DFT results

AlPdSrBa in R3m, rhombohedral, Zn dopant on an Al site (ZnAl), 1-in-7 replacement by r²SCAN => near-Fermi-level density of states (DOS, window half-width ≈ 0.4 eV) 0.841 states/eV per atom
La2YRhPd2Sn3 in Amm2, (010) surface, 6.5 Å film by MACE-MPA-0 (machine-learned potential) => surface energy 0.98 J/m²
Rh in Fm-3m, Ni substituting for Rh, 1 in 27 by HSE06 => ΔE_sub 0.67 eV
Zr5GaCd2 in I4/mcm by TM => near-Fermi-level density of states (DOS, window half-width ≈ 0.4 eV) 1.237 states/eV per atom
Al3Pt4La2Si in P-4m2, tetragonal, Pd dopant on a Pt site (PdPt) (site 1 of 3), 1-in-16 replacement by PET-OMat-S (machine-learned potential) => ΔE_sub 0.41 eV
Ti3MoNi2 in P4/mmm by HSE06 => calculated energy gap 0.00 eV
(1 0 0) CuPtSrAs2 surface in P4/nmm, tetragonal, film thickness 8.7 Å by N12 => near-Fermi-level density of states (DOS, window half-width ≈ 0.2 eV) 0.389 states/eV per atom
AgY5 in P4/mmm, tetragonal by MACE-MPA-0 (machine-learned potential) => G_VRH 21.80 GPa, VRH-averaged elastic modulus E 56.07 GPa, elastic tensor component C11 77.20 GPa, elastic tensor component C12 20.15 GPa, elastic tensor component C13 35.29 GPa, elastic tensor component C33 57.19 GPa
Sn2PtS5Se, neutral Sn vacancy (next to 5 S and 1 Se) in a sheet, 27-atom cell, from the pure elements by r²SCAN+SOC (remark: doubtful: it includes the strain energy of another functional's geometry) => E_f 4.21 eV
(0 0 1) Mo2Ta5 surface in C2/m, monoclinic, film thickness 7.2 Å by r²SCAN => surface energy 3.20 J/m²
In2Cs4SeCl9 in I4/mmm, tetragonal, middle pair by PET-OMat-S (machine-learned potential) => E_int of the pair (< 0 for attraction) 0.060 eV
Pd2PtCo3, (100)-cut slab, thickness ≈ 11 Å, indices referred to the ordered cell, Ir substituted for the outermost Pd by HSE06 => calculated energy gap 0.00 eV